{"compound": "Ga0.4375Al0.5625N/Ga0.8125Al0.1875N interface grown on GaN(10−10)", "method": "HSE06 + spin-orbit coupling", "conduction band offset (Ga0.8125Al0.1875N relative to Ga0.4375Al0.5625N) [eV]": -0.388, "calculated band gap Eg of Ga0.4375Al0.5625N [eV]": 4.117, "calculated band gap Eg of Ga0.8125Al0.1875N [eV]": 3.503}
{"compound": "tetragonal InGaP2(100) [zincblende (110)] with a tetragonal GeO2(110) overlayer", "method": "r2SCAN+rVV10 with HSE06 band edges", "valence band offset (GeO2 relative to InGaP2) [eV]": -2.07, "conduction band offset (GeO2 relative to InGaP2) [eV]": -0.10}